Computed values

Task: estimate the r2SCAN+rVV10 shifted to the HSE06 gap result for rhombohedral Tl2SrSe2 (thallium strontium selenide) [R-3m].
Answer: refractive index at 589 nm (across c) 3.09 and refractive index at 589 nm (along c) 3.25

Q: What does r2SCAN+rVV10 shifted to the HSE06 gap give for triclinic C12H9Cl2N3O4 [P-1]?
A: The refractive index at 589 nm (at 25° from c) is 1.50, the refractive index at 589 nm (at 24° from b) is 2.00 and the refractive index at 589 nm (at 51° from a) is 2.03.